Simulation summary

Compound & System & Theory & Remark & Bader charge of the reacting Ti atom at the transition state [e] & Bader charge of the reacting N atom at the transition state [e] & Bader charge of the reacting W atom at the transition state [e] & Bader charge of the reacting F atom at the transition state [e] \\
\hline
bare TiN(100) slab & reaction WF6 → WF5* + F* at a full inhibitor layer of butanethiol (bound by BuSH → C4H9S* + ½ H2; 5.6 per nm²), in-plane cell area 1.78 nm² & r2SCAN+rVV10 & an unconfirmed saddle; other bonds change too; the inhibitors move aside, over an unknown barrier; the reference layer relaxed to a lower form & 1.99 & -1.75 & 2.83 & -0.70 \\